Simulation summary

1. strontium tin sulfide SrSnS3 [Pnma], point defect In_Sn, 25% In substitution: SCAN theoretical electronic gap between occupied and empty levels 0.000 eV
2. GeSiO4 [Cmmm], point defect N_O (next to 2 Ge and 1 Si), doped with 6.25% nitrogen and biaxially strained by -1% in the (001) plane (tetragonal {001}): PBE0@PBE theoretical electronic gap between occupied and empty levels 3.245 eV, net spin magnetic moment per cell 1 Bohr magnetons, maximum site-projected spin moment 0.283 Bohr magnetons
3. WMoSeTe3 [P3m1], point defect Br_Te (site 3 of 3), 1 of 12 replaced: DFT (PBE) theoretical electronic gap between occupied and empty levels 0.000 eV
4. Ge7Si3 [Cm], point defect P_Ge (site 1 of 7), 1 of 21 replaced: revPBE theoretical electronic gap between occupied and empty levels 0.000 eV
5. ε-FeSi [P213], neutral point defect V_Fe, 32-atom simulation cell: DFT (PBEsol) theoretical electronic gap between occupied and empty levels 0.000 eV
6. gallium aluminum arsenide Ga3AlAs4 [Amm2], point defect Bi_As (next to 4 Ga), 1 of 16 replaced: DFT (PBE) theoretical electronic gap between occupied and empty levels 0.196 eV, theoretical largest gap near EF 0.209 eV [experiment: Ga0.75Al0.25As (alloy, F-43m): band gap 1.81 eV (film, 300 K, direct, reflectivity)]
7. Si3Ge2Sn [P3m1], point defect Pb_Sn (next to 3 Ge and 1 Si), 25% Pb substitution: DFT-LDA theoretical electronic gap between occupied and empty levels 0.000 eV
8. indium gallium aluminum antimonide InGa2AlSb4 [Pmm2], point defect Ge_Sb (next to 2 Ga and 2 In), 1 of 16 replaced: optB88-vdW theoretical electronic gap between occupied and empty levels 0.000 eV
9. Cd2SeTe [R3m]: optB88-vdW theoretical electronic gap between occupied and empty levels 0.047 eV
10. GaAl2PAs2 [P3m1], neutral As vacancy (next to 4 Al), under +1.5% of biaxial strain in the (0001) plane (on the ordered crystal's own axes), 24-atom cell: HSE06 hybrid DFT theoretical electronic gap between occupied and empty levels 0.000 eV
11. Mo2Se3Te [P3m1], point defect In_Mo (next to 3 Se and 3 Te), 1 of 8 replaced: r²SCAN+D3(BJ) (remark: doubtful: the moment doesn't fit the electron count, so bands are partly filled on this k-mesh) theoretical electronic gap between occupied and empty levels 0.000 eV
12. Ge5Si [R3], neutral Ge interstitial, 24-atom cell: DFT (PBE) (remark: doubtful: the moment doesn't fit the electron count, so bands are partly filled on this k-mesh) theoretical electronic gap between occupied and empty levels 0.000 eV
13. mercury zinc selenide Hg4ZnSe5 [Cm], neutral point defect V_Se (site 2 of 5), 30-atom simulation cell: DFT (PBEsol) theoretical electronic gap between occupied and empty levels 0.000 eV
14. gallium aluminum arsenide Ga2AlAs3 [P3m1], neutral point defect V_As (next to 4 Ga), 24-atom simulation cell: PBE+D3 (remark: doubtful: the moment doesn't fit the electron count, so bands are partly filled on this k-mesh) theoretical electronic gap between occupied and empty levels 0.000 eV
15. Si2CSn [R3m], neutral point defect V_Sn, 28-atom simulation cell: DFT (PBE) theoretical electronic gap between occupied and empty levels 0.000 eV
16. altaite (PbTe), point defect Sb_Pb, 12.5% Sb substitution: DFT-LDA (remark: doubtful: the moment doesn't fit the electron count, so bands are partly filled on this k-mesh) theoretical electronic gap between occupied and empty levels 0.000 eV
17. Al2Ga2PSb3 [Amm2], neutral point defect P_i, 32-atom simulation cell: DFT-LDA (remark: doubtful: the moment doesn't fit the electron count, so bands are partly filled on this k-mesh) theoretical electronic gap between occupied and empty levels 0.000 eV
18. WMoS2Se2 [Pm], point defect N_S (site 2 of 4), 1 of 8 replaced: rVV10 theoretical electronic gap between occupied and empty levels 0.000 eV
19. niobium phosphide NbP [I41md]: DFT (PBE) (remark: doubtful) theoretical electronic gap between occupied and empty levels 0.060 eV
20. indium gallium aluminum nitride In2Ga3AlN6 [Pm], neutral point defect V_Ga (site 2 of 3), 24-atom simulation cell: HSE06 hybrid DFT theoretical electronic gap between occupied and empty levels 0.888 eV, net spin magnetic moment per cell 3 Bohr magnetons, maximum site-projected spin moment 0.578 Bohr magnetons
21. InGaPAs [P1]: DFT (PBEsol) theoretical electronic gap between occupied and empty levels 0.044 eV
22. indium aluminum nitride InAlN2 [P3m1], point defect C_N (next to 4 Al), 6.25% C substitution: PBEsol0 theoretical electronic gap between occupied and empty levels 1.582 eV, maximum site-projected spin moment 0.324 Bohr magnetons
23. BaCl2 [Pnma], neutral Ba vacancy, 24-atom cell: HSE06@PBE theoretical electronic gap between occupied and empty levels 3.633 eV
24. GeSi3 [Pm], neutral point defect V_Si (site 9 of 9), 24-atom simulation cell: GFN1-xTB (tight binding) theoretical electronic gap between occupied and empty levels 0.000 eV